Simulation summary

With r2SCAN+rVV10 shifted to the HSE06 gap, we obtain for C12H10Cl2N2S2 (space group P2_1/c) a refractive index at 589 nm (at 31° from c) of 1.82, a refractive index at 589 nm (along b) of 1.84 and a refractive index at 589 nm (at 50° from a) of 2.19.

With r2SCAN shifted to the HSE06 gap, we obtain for Sr3SnBr4F4 (space group P4mm) a refractive index at 589 nm (across c) of 1.99 and a refractive index at 589 nm (along c) of 1.90.

With r2SCAN shifted to the HSE06 gap, we obtain for Ba3GdIrO6 (space group R-3c) a refractive index at 589 nm (across c) of 2.17 and a refractive index at 589 nm (along c) of 2.33.

With r2SCAN+U+rVV10 shifted to the HSE06 gap, we obtain for MnFe2Br8 (space group C2/m) a refractive index at 589 nm (along b) of 2.06, a refractive index at 589 nm (at 26° from c) of 2.26 and a refractive index at 589 nm (at 29° from a) of 2.30.